{"compound": "orthorhombic BaTeSeS", "space_group": "Pmm2", "method": "LDA", "remark": "doubtful: it includes the strain energy of another functional's geometry", "energy of mixing from BaTeSe2 and BaTeS2 in the P4mm structure [meV/atom]": 15.65}
{"compound": "Ba2Te2Se3S", "space_group": "Amm2", "method": "PET-MAD-S 1.6 (machine-learned potential)", "energy of mixing from BaTeSe2 and BaTeS2 in the P4mm structure [meV/atom]": 5.793}